Computed values

[HSE] oxygen vacancy (V_O) close to the interface between amorphous Al2O3 and amorphous In3GaZn2O8, 3-coordinated site (all Al) in amorphous Al2O3, 0.4 Å away from interface 1 (remark: one site in one model; one charge is only metastable; this method missed its lab check): Et − Ev (+1/0), a-In3GaZn2O8 = 2.82 eV, trap level (+1/0) below EC of a-In3GaZn2O8 = -0.55 eV, Et − Ev (+1/0), a-Al2O3 = 2.66 eV, trap level (+1/0) below EC of a-Al2O3 = 2.78 eV
[harmonic transition-state theory on r2SCAN+rVV10//rev-vdW-DF2] the reaction Co(CO)3(NO)* → Co(CO)3* + NO* on Si-terminated CoSi2(111) (remark: the same calculation in rev-vdW-DF2 missed its lab check on barriers; the path may rise further; only an estimate, as no saddle converged): base-10 logarithm of the forward reaction rate constant in s⁻¹ at 200 °C = 7.8, base-10 logarithm of the forward reaction rate constant in s⁻¹ at 300 °C = 8.5, base-10 logarithm of the forward reaction rate constant in s⁻¹ at 400 °C = 9.0, base-10 logarithm of the per-site reverse rate constant in s⁻¹ at 300 °C and unit coverages = -2.8, log10 of the reaction probability per incident gas molecule at 300 °C = -4.6